Computed values

At the DFT (r2SCAN) level, the (101̄0) face of Cu₂GaAlO₄ (P3̄m1) (outermost layer CuO₂, subsurface GaAl, from the bulk band edges) shows a VBM depth below vacuum of 5.26 eV. According to DFT (r2SCAN), the (001) face of TiW (P2₁/m) (outermost layer Ti₃W, subsurface 4 W) has a Δz of surface Ti (positive away from the slab center) of -0.04 Å and a Δz of surface W (positive away from the slab center) of -0.14 Å. At the r²SCAN+rVV10 level, O and Te on each other's sites in beta-TeO2 (Pbca) (charge: 0) (remark: ends as another defect, in which an exchanged atom lies far from the site that it was given) shows a close anti-site pair energy of 6.29 eV. According to r²SCAN+rVV10 with HSE06 band edges, a substitutional Ta impurity at the W site (TaW) in I-Cu₂WS₄ (in the growth that favours it most) (remark: further charges may be stable) has a ΔHf (EF = E_VBM + Eg/2) of 0.22 eV. At the r²SCAN with HSE06 band edges level, a substitutional As impurity at the W site (AsW) in WO₃ (P2₁/c) shows an unpaired-spin count for q = +2 of 1, an unpaired-spin count for q = +1 of 0.00 and an unpaired-spin count for q = -1 of 0.00. At the DFT (r2SCAN) level, the complex formed by a substitutional Al impurity at the Zn site and a Se-site vacancy (AlZn–VSe) in sphalerite ZnSe shows a binding energy for Al_Zn⁺¹ + V_Se⁺² -> (Al_Zn–V_Se)⁺³ (positive means attraction) of -1.31 eV and a binding energy for Al_Zn⁺¹ + V_Se⁰ -> (Al_Zn–V_Se)⁺¹ (positive means attraction) of -0.03 eV. According to DFT (r2SCAN), the (013) surface of Au2Al (Pnma) (ending in AuAl over Au) has an average surface stress (fxx + fyy)/2 (positive in tension) of 2.0 N/m. At the r²SCAN+rVV10 level, the (010) face of Sr₃Au₄Sb₂ (C2/m) (outermost layer Sr₃Au₄Sb₂, subsurface Sr₃Au₄Sb₂) shows a Δz of surface Au (positive away from the slab center) of -0.16 Å and a Δz of surface Sb (positive away from the slab center) of 0.24 Å.